DFT results

Formula; Symmetry; System; Functional; Remark; Work function [eV]
Ni4Cu3; I4/mmm; (100) surface, 3.7 Å film; HSE12s; doubtful; 4.10
AgSeO3; P21/m; sheet, 2 layers; rVV10; -; 6.12
Nb5IrRh4; P4/mmm; (110) surface, 6.0 Å film; r²SCAN; -; 4.41
tetragonal Ti2MoSb(110) surface; P4/mmm; 7.2 Å thick film; HISS; -; 4.41
Ba2As; -; (100) film, about 10 Å thick, with Ca for the outermost Ba; HISS+SOC; -; 1.91
tetragonal YPdAuAg(100) surface; I-4m2; 6.2 Å thick film; r²SCAN; -; 3.79
Ca6GaAl; -; (100) film, about 13 Å thick ({110} on the underlying tetragonal axes), with Zn for the outermost Al; HISS+SOC; -; 2.94
TaNb2W2Mo; -; (100) film, about 10 Å thick (on the ordered crystal's own axes); r²SCAN; -; 3.86
monoclinic PtSbAs(010) surface; P2_1/c; 9.4 Å thick film; BEEF-vdW; -; 4.99
orthorhombic NaNiO2 (sodium nickelate); Pmmn; (010) surface plane, 11.3 Å thick film; GGA-PBEsol; -; 4.01
rhombohedral Hf2S3(11-20) surface; R-3; 9.1 Å thick film; GGA-PBEsol; -; 4.66
tetragonal YScCu(101) surface; P4/nmm; 11.1 Å thick film; DFT-LDA; -; 2.96
rhombohedral Au4Zn(10-11) surface; R-3m; 5.0 Å thick film; r²SCAN; -; 4.80
Au2Cu; I4/mmm; (001) surface, 11.0 Å film; r2SCAN+SOC; doubtful; 5.05
orthorhombic Y2ScAu(010) surface; Imm2; 12.7 Å thick film; GGA-PBEsol; -; 3.48
monoclinic Au3Ag7(100) surface; C2/m; 7.9 Å thick film; GGA-PBEsol; -; 4.43
Ag5Cu4; P31m; (10-10) surface, 12.4 Å film; r2SCAN+D3(BJ); -; 4.06
monoclinic MoAs2 (molybdenum diarsenide); C2/m; (110) surface plane, 6.1 Å thick film; HSE; -; 4.78
monoclinic Pt2NiCu3(100) surface; C2/m; 11.7 Å thick film; HSE; -; 4.62
CaLaZn; I4mm; (100) surface, 7.2 Å film; r²SCAN; -; 2.87
BaGaSnSb3; P21/m; (010) surface, 6.7 Å film; GGA-PBEsol; -; 4.05
rhombohedral InBi2Se4; R-3m; two-dimensional (2D) nanosheet, N = 2 layers; rVV10; -; 5.17
tetragonal CaRuNiSi2(100) surface; I-4m2; 7.9 Å thick film; BLYP; -; 3.79
Sc2SiSe; Cmcm; (010) surface, 10.4 Å film; WC; -; 3.63
hexagonal AuZn5(10-10) surface; P-62m; 4.1 Å thick film; r2SCAN+SOC; -; 4.12
tetragonal RhAl8(001) surface; I4/mmm; 7.9 Å thick film; r2SCAN+SOC; -; 4.43
CoPt2Ni3; P3m1; (11-20) surface, 7.9 Å film; HSE; -; 4.63
Pt5In; -; (010)-oriented film, ~8 Å thick ({110} of the parent cubic lattice); HSE; -; 5.25
cubic IrPtSi(110) surface; F-43m; 6.0 Å thick film; r2SCAN+D3(BJ)-ATM; -; 5.29
monoclinic HfTi2VSe8; P2/m; two-dimensional (2D) nanosheet, 1L; rVV10; -; 5.56
Mn2Fe3Co2; -; (110)-oriented film, ~11 Å thick, indexed on the ordered crystal's axes, outermost Co replaced by Ni; HSE; doubtful; 4.23
Ca4AgCuN2; Amm2; (010) surface, 8.8 Å film; optB88-vdW; -; 3.14